{"compound": "gas-phase dissociation GeMe2F2⁻ → GeMe2F + F⁻", "method": "ωB97M-V//ωB97X-D3(BJ)", "remark": "not checked against measurements; the ion is at best metastable; a dipole-bound anion wouldn't show in this basis", "dissociation energy at 0 K [eV]": 2.15}
{"compound": "gas-phase dissociation BMe3(NH3)⁺ → BMe3⁺ + NH3", "method": "ωB97M-V//ωB97X-D3(BJ)", "remark": "not checked against measurements", "dissociation energy at 0 K [eV]": 1.86}
{"compound": "gas-phase dissociation InMeF(dmp)⁻ (rearranged) → InMeF + dmp⁻", "system": "dmp: 3-dimethylaminopropyl", "method": "ωB97M-V//ωB97X-D3(BJ)", "remark": "not checked against measurements; the ion is at best metastable; a dipole-bound anion wouldn't show in this basis", "dissociation energy at 0 K [eV]": 3.20}
{"compound": "gas-phase fragmentation of the NbOBr3⁻ anion to Br⁻ and neutral NbOBr2", "method": "ωB97M-V//ωB97X-D3(BJ)", "remark": "not checked against measurements", "dissociation energy at 0 K [eV]": 2.94}
{"compound": "gas-phase dissociation GaCl(NMe3)⁺ → GaCl⁺ + NMe3", "method": "ωB97M-V//ωB97X-D3(BJ)", "remark": "not checked against measurements", "dissociation energy at 0 K [eV]": 2.76}
{"compound": "gas-phase dissociation GeHEt2⁻ → GeEt2⁻ + H", "method": "ωB97M-V//ωB97X-D3(BJ)", "remark": "not checked against measurements", "dissociation energy at 0 K [eV]": 3.04}
{"compound": "the gas-phase dissociation Ge(iPr)Cl3⁻ → Ge(iPr)Cl2⁻ + Cl", "method": "ωB97M-V//ωB97X-D3(BJ)", "remark": "not checked against measurements", "dissociation energy at 0 K [eV]": 2.38}
{"compound": "LaCl2⁺ formation from gaseous LaFCl2⁺ by neutral loss of F", "method": "ωB97M-V//ωB97X-D3(BJ)", "remark": "not checked against measurements", "dissociation energy at 0 K [eV]": 2.76}